Simulation summary

At the ωB97M-V without VV10//ωB97X-D3(BJ) level, gaseous RuH2(CO)3 (name: tricarbonyldihydridoruthenium) shows a dipole moment of 1.45 D.
According to PBE0-D3(BJ)//ωB97X-D3(BJ), the gas-phase dissociation SiH(NHtBu) → Si(NHtBu) + H (remark: not checked against measurements) has a BDE(0 K) of 3.05 eV.
At the RPBE//rev-vdW-DF2 level, adsorbed Al(CH3)I2 on Al/Sc-terminated Al3Sc(111) (remark: the same calculation in rev-vdW-DF2 missed its lab check) shows an adsorption energy (negative values indicate binding) of -1.12 eV and an E_form using solid Al and CH4, HI and H2 gases as references of -2.36 eV.
At the HSE06 on r2SCAN geometries level, an O atom (bonded to 2 Ga and 1 Zn; 2.82 Å from the defect) at interstitial H (charge +1; as a hydroxyl; nearest metals Ga at 2.3 Å, Ga at 2.6 Å, In at 2.7 Å, Ga at 2.9 Å and Ga at 3.1 Å) in underdense amorphous InGaZnO4 of density 4.75 g/cm³ (remark: such values missed their lab check; a learned potential made the glass; includes a lasting rearrangement of the glass) shows a ¹⁷O NMR quadrupolar coupling parameter C_Q of 6.16 MHz.
At the r2SCAN+rVV10 level, an unsupported 8-cation-layer (011) slab cleaved from ferroelectric o-HfO2 (Pca21) (polar along c, each face carrying 3 NH3 per 37 Å² surface cell) (remark: not checked against measurements) shows an average length of the bond from NH2 to its 1 coordinating metal ion at the negative polar termination of 2.18 Å, an average QTAIM charge of NH2 with 1 cation neighbor at the surface with negative polarization charge of -0.64 e, an average length of the bond from NH3 to its 1 coordinating metal ion at the negative polar termination of 2.33 Å, an average QTAIM charge of NH3 with 1 cation neighbor at the surface with negative polarization charge of 0.04 e, an average bond length d_avg of O coordinated to 2 metal atoms at the surface with negative polarization charge of 2.05 Å and a mean atoms-in-molecules (AIM) charge per O atom bonded to 2 cations at the negative (P−) polar face of -1.29 e.
According to transition-state theory on r2SCAN+rVV10 with PBEsol's prefactor, a single Rh adatom at an Zn-substituted A-type step of Rh(111), with every second edge atom replaced by Zn (remark: this method missed its lab check on barriers; the slab's magnetism may be an artefact; the added element's arrangement is assumed) has a hopping rate per path along the step edge, at its foot, at 25 °C of 0.13 s⁻¹, a hopping rate per path along the step edge, at its foot, at 100 °C of 71 s⁻¹, a hopping rate per path along the step edge, at its foot, at 250 °C of 92000 s⁻¹ and a hopping rate per path along the step edge, at its foot, at 400 °C of 4.9e+06 s⁻¹.
At the transition-state theory on rev-vdW-DF2//r2SCAN+rVV10 level, the reaction SiH3Me → SiH2Me* + H* (SiH3Me = methylsilane) on germanium (100) surface, 2×1 dimer reconstruction, with one hydrogen atom on each dimer atom (1.28 nm² slab cell, gas phase at 10 Pa) (remark: this method missed its lab check on sticking probabilities; the product can fall back, so it assumes a further step that takes 1 s; with estimated vibrations) shows a log10 of the net turnover frequency in s⁻¹ at 150 °C, neglecting competing reactions of -15.2, a log10 of the net turnover frequency in s⁻¹ at 250 °C, neglecting competing reactions of -12.0, a log10 of the net turnover frequency in s⁻¹ at 350 °C, neglecting competing reactions of -10.4 and a log10 of the net turnover frequency in s⁻¹ at 450 °C, neglecting competing reactions of -10.5.
According to BEEF-vdW on rev-vdW-DF2 geometries, an ordered monolayer of the silanetriol C18H40O3Si (O-H* + R-Si(OH)3 → O-Si(OH)2R* + H2O, R = octadecyl) on 4H-SiC(0001), with one OH on each top Si atom (remark: not checked against measurements; on the hexagonally stacked one of this polytype's two terraces; the silanes aren't cross-linked; a small difference, which magnifies errors) has a grafting energy per additional molecule between grafting densities of 4.07 and 4.88 nm⁻² (negative = favourable) of 3.2 eV.
According to scalar-relativistic r2SCAN, an isolated Li⁰–In⁰ atom pair (lowest electronic state found, classical scattering, repulsive part of the potential, Li projectile on a stationary In target, lab-frame energy) (remark: not checked against measurements) has a stopping cross section due to elastic nuclear collisions at 106 eV of 24.7 eV Å², a stopping cross section due to elastic nuclear collisions at 318 eV of 38.4 eV Å², a stopping cross section due to elastic nuclear collisions at 1060 eV of 53.8 eV Å² and a stopping cross section due to elastic nuclear collisions at 3181 eV of 64.8 eV Å².
According to scalar-relativistic CCSD(T), an isolated Li⁰–Hg⁰ atom pair (lowest electronic state found, head-on collision, vs. center-of-mass energy) (remark: not checked against measurements) has a r_min at 1000 eV of 0.3619 Å.
At the HSE06 on r2SCAN geometries level, a Zn atom (neighbours O at 1.88, 1.93 and 2.26 Å; H at 1.67 and 1.69 Å; nearest metal Ga at 2.78 Å; 1.67 Å from the defect) at an O vacancy holding two H (charge +1; as two H on metals; the missing O was bonded to 1 In and 3 Zn; nearest metals Zn at 1.8 Å, Zn at 2.1 Å, In at 2.1 Å, Zn at 2.6 Å and Zn at 3.5 Å) in amorphous phase of In-Ga-Zn-O with 1:1:2 cation stoichiometry (remark: a learned potential made the glass; this form is never the stable one in HSE06) shows a s-projected atomic spin population (PAW sphere) of -0.017 electrons, a p-projected spin density integrated over the atomic PAW sphere of -0.011 electrons and a d-projected spin population within the atomic PAW sphere of 0.102 electrons.
According to ωB97M-V//ωB97X-D3(BJ), gaseous W(CO)2(NO) (name: dicarbonyl(nitrosyl)tungsten) (remark: a ground state's spin is unsure; spin-contaminated) has an O-centred 2p character of the orbital holding the additional electron in the structurally relaxed anion of 26 %, a W-centred 5d character of the orbital holding the additional electron in the structurally relaxed anion of 25 %, a N-centred 2p character of the orbital holding the additional electron in the structurally relaxed anion of 19 %, a W-centred 6s character of the orbital holding the additional electron in the structurally relaxed anion of 11 %, a C-centred 2p character of the orbital holding the additional electron in the structurally relaxed anion of 6 % and a C-centred 2s character of the orbital holding the additional electron in the structurally relaxed anion of 4 %.
At the r2SCAN+rVV10 level, the reaction 1/2 O2(g) → O(surface) on initially bare Al(111), after adsorbing 21.8 O per nm² (0.83 nm² cell) (remark: this method missed its lab check; a rebuilt layer, which a real surface needn't reach) shows an avg. reaction energy, zero to current coverage of -5.16 eV and an avg. reaction energy, initial coverage 14.5 nm⁻², final coverage as stated of -5.27 eV.
At the r2SCAN+rVV10 level, Zn/Nb-substituted SrTiO3 in the perovskite structure (1 Ti-site Zn and 2 Ti-site Nb per 4 f.u.) (most stable of the configurations tested, unstressed, P1 space group) (remark: not checked against measurements) shows an average Zn–ligand bond length of 2.068 Å, a minimum bond length around Zn of 2.046 Å, a Zn effective coordination number of 6, a maximum Zn displacement from the ideal position of 0.03 Å and a maximum O displacement from the ideal position of 0.32 Å.
According to r2SCAN with HSE06 band edges, an interstitial tantalum atom in rutile TiO2 (at the chemical-potential limit giving the lowest formation energy, Δμ(Ta) = -1.66 eV (elemental reference)) (remark: a lower state may be missing; an unsure finite-size correction; the guest may have taken a host atom's site; not checked against measurements) has a formation energy at the VBM for charge state +5 of -13.52 eV and a defect formation energy E^f for a mid-gap Fermi level of -5.08 eV.
According to PBEsol on HSE06 geometries, iron incorporated on the aluminum sublattice in α-Al2O3 (space group R-3c, #167) (charge 0, spin 5/2, about C3 symmetry, nucleus: Al with 6 O at 1.85 to 1.98 Å, 3.47 Å from the atom with the most spin, mean of 3 alike) (remark: the sign means little, as η is near 1) has a ²⁷Al nuclear quadrupole coupling constant (NQCC) of 2.14 MHz.